NbSnPtSe6 (space group R3, No. 146), on the lattice of NbSnPtS6 by LDA => density of states N(E) averaged over approximately EF ± 0.2 eV 0.478 states/eV per atom
W2CoIrSi2 (space group R-3m, No. 166), on the lattice of W2CoNiSi2 by HSE03 => calculated bandgap energy 0.00 eV
NaHSe (space group P21/m) by HSE06 => mean atomic volume 19.7 Å³ per atom
ZrSeTe (space group I212121, No. 24) by HSE06 => calculated minimum direct band gap 2.103 eV
BiFe2AlO6 (space group P4/mmm, No. 123) by revTPSS => density of states N(E) averaged over approximately EF ± 0.2 eV 0.445 states/eV per atom, DOS spin polarization near EF -37.53 %, highest spin moment of any atom 2.715 Bohr magnetons
Cs3H2F (space group Cmcm, No. 63) by LDA => calculated bandgap energy 2.33 eV
Sr2AlNbO6 (space group Fm-3m), +3.6% uniaxial strain along [111] by PET-OMAD-S (machine-learned potential) => elastic strain energy 12.38 meV atom⁻¹, uniaxial stress σ (positive in tension) 9.319 GPa
La3Si4Sn2 (space group C2/m) by GGA-PBEsol => calculated bandgap energy 0.00 eV
WAs2 (space group Pa-3, No. 205) by PET-MAD-S 1.6 (machine-learned potential) => enthalpy of formation 0.46 eV atom⁻¹
Bi2Te3-type In2Te3, +0.75% uniaxial strain along [11-20] by HSE06+D3(BJ) => density of states N(E) averaged over approximately EF ± 0.2 eV 0.169 states/eV per atom, elastic strain energy 0.337 meV atom⁻¹, uniaxial stress σ (positive in tension) 0.481 GPa
ZrGeO4 (space group R-3m, No. 166), on the lattice of ZrTiO4 by r²SCAN => mean nearest-neighbour (NN) spacing 2.083 Å, average distance from the Ge site to its 8 nearest neighbors 2.099 Å
CsKI2O6 (space group Pm), +1.5% biaxial strain in the (001) plane, other dimensions held by GGA-PBEsol => calculated bandgap energy 2.56 eV
RhNiSi3Ge (space group P2/m) by r²SCAN => crystal density 6.079 g/cm3, mean nearest-neighbour (NN) spacing 2.374 Å, unit-cell edge length a 6.790 Å, cell length b 3.941 Å, c lattice constant 6.878 Å, β angle of the conventional unit cell 109.1 deg
MnCo2Pb (space group Fm-3m, No. 225) by MACE-MPA-0 (machine-learned potential) => bulk modulus 155 GPa
Co2NiGa3 (space group P4/mmm, No. 123) by LAK => density of states N(E) averaged over approximately EF ± 0.2 eV 0.384 states/eV per atom
Ca8Zn6CdIn (space group Cmmm, No. 65) by GGA-PBEsol => enthalpy of formation -0.25 eV atom⁻¹
Sr2CoAsO6 (space group I4/m, No. 87) by GGA-PBEsol (remark: not the ground state) => crystal density 5.991 g/cm3, mean nearest-neighbour (NN) spacing 2.013 Å, unit-cell edge length a 5.406 Å, c lattice constant 7.685 Å, average distance from the As site to its 6 nearest neighbors 1.846 Å
V2PdSi2 (space group P4/mbm, No. 127), -0.75% biaxial strain in the (001) plane by r²SCAN => calculated bandgap energy 0.00 eV
ScHfN (space group P-6m2, No. 187), at 7.5 GPa by r²SCAN => density of states N(E) averaged over approximately EF ± 0.2 eV 0.335 states/eV per atom
Zn2SnGeN4 (space group Pmn21, No. 31), +1.5% biaxial strain in the (010) plane by HSE06 => calculated minimum direct band gap 1.890 eV, elastic strain energy 5.604 meV atom⁻¹, ⟨σ∥⟩ (tension positive) 4.906 GPa
Mn6Al2O (space group P-3m1) by MACE-MPA-0 (machine-learned potential) => mean atomic volume 15.5 Å³ per atom
SbGaF6 (space group R-3) by SevenNet-0 (machine-learned potential) => mean atomic volume 15.9 Å³ per atom
LaNiBC (space group P41, No. 76) by GGA-PBE => calculated E_CBM − E_VBM over the mesh k-points only (may exceed the true Eg, taken as 0 if below 0.1 eV) 0.00 eV
BaCu2SiTe4 (space group I222, No. 23) by HSE06 => threshold energy for strong absorption (10 per micrometer) 2.573 eV, 589 nm reflectivity 26.86 %, refractive index n (λ = 589 nm) 3.147, k (589 nm) 0.126, refractive index n (λ = 193 nm) 1.790, k (193 nm) 2.161
MnNi5Ga6 (space group Immm), +1% biaxial strain in the (001) plane by r²SCAN (remark: not the ground state; doubtful: it relaxed to a cell whose proportions differ from the given one's by over 8%) => total magnetic moment per atom 0.30 μB per atom
Zr2N2O (space group I4/mmm, No. 139), +1% biaxial strain in the (100) plane by GGA-PBEsol => elastic strain energy 1.876 meV atom⁻¹, ⟨σ∥⟩ (tension positive) 1.815 GPa
Pb2Si11C (space group Imm2, No. 44) by r²SCAN => density of states N(E) averaged over approximately EF ± 0.4 eV 0.165 states/eV per atom
Y2MnFe3Ge4 (space group C222) by GGA-PBEsol => mean atomic volume 15.7 Å³ per atom
Ag3HfF7 (space group Cm, No. 8), -1.2% uniaxial strain along [100] by GGA-PBEsol => electron band mass 0.67 m0
Rb2PbGe2Te4 (space group C2/m) by HSE06 => calculated bandgap energy 1.07 eV
Zn3PdGa3Sn2 (space group P-62m, No. 189) by r²SCAN (remark: doubtful: it relaxed to a cell whose proportions differ from the given one's by over 8%) => mean atomic volume 19.0 Å³ per atom
WAlO4 (space group C2/m, No. 12), -1.2% biaxial strain in the (001) plane by v2-sregTM (remark: doubtful) => hole effective mass mh* harmonically averaged over directions 4.732 m0